First-principles data

compound  symmetry  case  functional  remark  result
tetragonal intermetallic Hf₂Au(110) surface  I4/mmm  9.1 Å thick film  DFT (PBEsol)  -  density of states N(E) averaged over approximately EF ± 0.2 eV 1.320 states/eV per atom
VMoGe4  P21/m  (100) surface, 12.6 Å film  DFT (PBE)  -  density of states N(E) averaged over approximately EF ± 0.2 eV 0.721 states/eV per atom
hexagonal close-packed magnesium metal(10-10) surface  -  22.0 Å thick film  LDA (VWN)  -  density of states N(E) averaged over approximately EF ± 0.2 eV 0.484 states/eV per atom
manganese monoxide  -  slab cut parallel to the (110) plane, ≈9 Å thick, Mn → Cd substitution at the outermost Mn sites  DFT (PBE)  -  density of states N(E) averaged over approximately EF ± 0.2 eV 0.550 states/eV per atom; degree of spin polarisation around EF 77.85 %; max. atomic spin moment ms 4.054 μ_B
orthorhombic intermetallic CoAl₆(010) surface  Immm  9.4 Å thick film  DFT (LDA)  -  density of states N(E) averaged over approximately EF ± 0.2 eV 0.513 states/eV per atom
rhombohedral nickel monoaluminide(11-20) surface  R-3m  9.5 Å thick film  DFT (PBE)  -  density of states N(E) averaged over approximately EF ± 0.2 eV 0.588 states/eV per atom
orthorhombic ZrTaIr₂Si₂ (zirconium tantalum iridium silicide)  Pmn2₁  (100) face, 5.8 Å thick film  DFT (LDA)  -  density of states N(E) averaged over approximately EF ± 0.2 eV 0.861 states/eV per atom
heideite (FeTi₂S₄)  -  (001) face, 10.5 Å thick film  DFT (PBE)  -  density of states N(E) averaged over approximately EF ± 0.2 eV 0.792 states/eV per atom; degree of spin polarisation around EF -55.33 %; max. atomic spin moment ms 2.682 μ_B
orthorhombic ZrTiSi₄ (zirconium titanium silicide)  Amm2  (010) face, 5.4 Å thick film  DFT (PBEsol)  -  density of states N(E) averaged over approximately EF ± 0.2 eV 0.820 states/eV per atom
tetragonal ZrTi₂N₂O(110) surface  I4mm  6.6 Å thick film  DFT (PBE)  -  density of states N(E) averaged over approximately EF ± 0.2 eV 0.429 states/eV per atom
tetragonal calcium diazenide(100) surface  I4/mmm  3.6 Å thick film  DFT (PBE)  -  density of states N(E) averaged over approximately EF ± 0.2 eV 0.470 states/eV per atom
orthorhombic ZrTiN₂ (zirconium titanium nitride)  Pmmn  -  DFT (r2SCAN)  -  density of states N(E) averaged over approximately EF ± 0.2 eV 0.367 states/eV per atom
Ca3Au  Pnma  (010) surface, 9.7 Å film  LDA (VWN)  doubtful  density of states N(E) averaged over approximately EF ± 0.2 eV 0.896 states/eV per atom
tetragonal LaCoSi (lanthanum cobalt silicide)  P4/nmm  (100) face, 6.0 Å thick film  DFT (LDA)  -  density of states N(E) averaged over approximately EF ± 0.2 eV 0.885 states/eV per atom
orthorhombic PdNiSi₂ (palladium nickel silicide)  Pmm2  (110) face, 6.8 Å thick film  DFT (r2SCAN)  -  density of states N(E) averaged over approximately EF ± 0.2 eV 0.308 states/eV per atom
cubic palladium diselenide(100) surface  -  12.4 Å thick film  DFT (PBE)  -  density of states N(E) averaged over approximately EF ± 0.2 eV 0.456 states/eV per atom